[ωB97M-V/SMD//B3LYP-D4] 1st TS of Si-Ge scission in SiGe wet etching (etchant HCl, water solvent, cluster model Si(GeH₃)(OH)₂-GeH₃), 3 further explicit waters, etchant at 1 mol/L, its parts already together, direct path with no adduct; at this point: Si-Cl forms and Si-Ge breaks: Si-Ge Wiberg bond order (bond to the leaving group) = 0.27, charge of the central Si in Knizia's intrinsic atomic orbital scheme = 1.26 e, charge of the departing Ge atom in the intrinsic atomic orbital basis = -0.30 e, Wiberg bond order of the Si–Cl bond being formed = 0.73
[rev-vdW-DF2] reaction Ti(CH3CH(CH3)O)(NH2)* → Ti(CH3CH(CH3)O)(NH)* + H* on N/Ti-terminated TiN(100) (remark: the barrier may be too low, as DFT didn't follow the whole path): length of the breaking N-H bond in the transition state = 1.45 Å, absolute value of the transition-state imaginary frequency, frozen slab = 1215 cm-1, q_Bader(ads) at the TS = -0.24 e, ZPE correction to the forward barrier = -0.15 eV
[r2SCAN+rVV10] clean W(110) surface, reaction MoCl5 → MoCl4* + Cl* at a full inhibitor layer of bis(dimethylamino)dimethylsilane (bound by SiMe2(NMe2)2 → SiC4H12N* + C2H6N*; 1.3 per nm²), less one molecule per cell,, simulation cell cross-section 1.48 nm² (remark: not checked against measurements): transition-state energy referenced to the reactants at infinite separation = -6.18 eV, energy barrier with respect to the adsorbed state = 0.44 eV, transition-state destabilization by the inhibitor (positive if raised), inhibited minus uninhibited surface at their respective best sites = 0.58 eV, E(adsorbed products) − E(separated reactants) = -6.50 eV
[RPBE//rev-vdW-DF2] reaction Rh(C2H4)2(acac)(g) + 8 H2O(g) → Rh(s) + 2 C2H4(g) + 5 CO2(g) + 23/2 H2(g), acac: acetylacetonate (remark: this method missed its lab check, putting depositions too far uphill): E_elec(products) − E_elec(reactants) = 3.67 eV, ΔG_rxn (200 °C, each gas at 1 bar) = -3.85 eV, ΔG_rxn (300 °C, each gas at 1 bar) = -4.96 eV, ΔG_rxn (400 °C, each gas at 1 bar) = -6.10 eV
[RPBE] substitutional As on Si sites at the WSi₂(110)/TiN(111) interface (tetragonal WSi₂, Ti-terminated TiN), area per solute 0.71 nm², supercell with 4:9 surface cells, rotation angle 0.2°, in-plane strains in TiN of 1.2% and 0.4% (remark: the same calculation in r2SCAN missed its lab check; an idealized interface, with no sites tried inside the TiN; the conductor would break within itself first): Rice-Wang embrittlement energy per solute atom, signed negative for embrittlers and positive for cohesion enhancers, solute ending up on the WSi₂ fracture surface = -0.76 eV
[DD-r2SCAN] alpha-Al2O3 (R-3c), P on O's site, in its lowest form at each charge (remark: the supercell may bias an open shell's anisotropy; not checked against measurements): rate of change of formation energy with (001) in-plane biaxial tensile strain at charge 0 = -472 meV/%, strain derivative of the defect formation energy for uniaxial stress along [100] (tensile strain positive), charge state 0, minimum over defect orientations = -188 meV/%, rate of change of the formation energy with uniaxial-stress tensile strain along [100], q = 0, highest value over orientations = -156 meV/%
[PBEsol ΔSCF on r2SCAN+rVV10 geometries] O-covered Mo(110) (0.50 ML, threefold sites, 2×1), O atom (in C5MoO5; bonded to C, and to Mo of the surface; O-C 1.18 Å, O-surface Mo 2.46 Å) of reacted Mo(CO)6 (split into C5MoO5 (on Mo and O) and CO (on Mo)), adsorbed at an areal density of 0.89/nm² (remark: its lab check passed, but had no case like this; other products may be lower): binding energy Eb of the oxygen 1s level with respect to the Fermi energy after calibration to one experimental line = 532.00 eV
[scalar-relativistic r2SCAN] isolated B⁰–Hf⁰ atom pair, lowest electronic state identified: HOMO level at 0.45 Å separation = -4.09 eV, HOMO level at 0.5 Å separation = -3.53 eV, HOMO level at 0.6 Å separation = -2.80 eV, HOMO level at 0.7 Å separation = -2.45 eV, HOMO level at 0.8 Å separation = -2.32 eV, HOMO level at 0.9 Å separation = -3.41 eV
[optB88-vdW//rev-vdW-DF2] reaction SiH* → H* + Si* on Si-terminated MnP-type RhSi(011) (axes b < a < c) (remark: the same calculation in rev-vdW-DF2 missed its lab check): intrinsic activation energy of the surface step, from the adsorbed reactant = 0.38 eV
[r2SCAN+rVV10] layered hexagonal (held flat) GaN with Zn on 4.17% of the cation sites and Zr on 4.17% of the cation sites, stress-free, one quasi-random Ga44Zn2Zr2N48 cell: effective coordination number around N = 3.5, mean bond length around N = 1.948 Å
[ωB97X-D3(BJ)] gaseous TaCl3(OEt)⁺, singlet, cation of: trichloro(ethoxo)tantalum: zero-point energy EZP = 2.049 eV
[harmonic transition-state theory on RPBE//rev-vdW-DF2] dissociation of adsorbed RuH₂(PF₃) into adsorbed RuH₂ and adsorbed PF₃ on the Ru/Si-terminated (110) surface of CsCl-type RuSi (remark: no saddle was found on the path): log10 of the forward rate constant in s⁻¹ at 200 °C = 4.9, log10 of the forward rate constant in s⁻¹ at 300 °C = 6.5, log10 of the forward rate constant in s⁻¹ at 400 °C = 7.6, log10 of the reverse rate constant in s⁻¹ at 300 °C, per site at unit coverages = 8.7
[PW6B95-D3(BJ)//ωB97X-D3(BJ)] reactant complex of the gas-phase reaction Si(CH3)2(N(CH3)2)2 + Si(OH)(OSiH3)3 → Si(CH3)2(N(CH3)2)(OSi(OSiH3)3) + HN(CH3)2, singlet; second reactant: a molecular model of a lone silanol; surface modeled: silica (remark: not checked against measurements): enthalpy relative to the separated reactants at 298 K = -49.2 kJ/mol
[r2SCAN+rVV10] Si(100)-(2×1), with one Cl on each dimer atom, etch step (*Si)2SiCl2 + H2O(g) → (*Si)SiCl2(OH) + *SiH (H2O breaking the Si-Si back bond; once the site has reacted with 1 Cl2), 1.18 nm² cell (remark: includes the strain of a crowded layer): vibrational zero-point correction to ΔE‡ with respect to the pre-reaction adsorption complex = 0.06 eV, transition-state ZPVE relative to that of the separated reactants = 0.08 eV, ZPE correction to E_ads (before reaction) = 0.02 eV, vibrational zero-point correction to the product energy with respect to the infinitely separated reactants = 0.03 eV
[transition-state theory on CCSD(T)//PBE0-D3(BJ)] gas-phase reaction SbF3 + NH3 → SbF2(NH2) + HF (remark: not checked against measurements; the saddle lies below the separated products; the barrier from the reactants' complex may be much higher): log10 k_eff (s⁻¹) per molecule at 100 Pa co-reactant pressure and 200 °C = -1.1, log10 k_eff (s⁻¹) per molecule at 100 Pa co-reactant pressure and 300 °C = -0.4, log10 k_eff (s⁻¹) per molecule at 100 Pa co-reactant pressure and 400 °C = 0.1
[binary-encounter-Bethe (BEB) theory on Hartree-Fock orbitals with an ωB97M-V threshold] gaseous HfCl4(NCMe), name: (acetonitrile)tetrachlorohafnium (remark: not checked against measurements; Hartree-Fock's electronic state may differ from DFT's): maximum total electron-impact ionization cross section = 21.8 Å², E(σ_max) for electron-impact ionization = 72 eV